A silicon-on-germanium substitution (Si_Ge) (4-fold site) in La2Zn4SnGe3 (lanthanum zinc tin germanide) in C222, No. 21 (1/9 substitution) was studied in optPBE-vdW (remark: doubtful: it includes the strain energy of another functional's geometry), where its substitution energy equals 0.4 eV.
Cu substituting for Si in chalcopyrite MgSiAs2 in I-42d (1 in 10) was studied in r²SCAN, where its substitution energy equals 2.5 eV.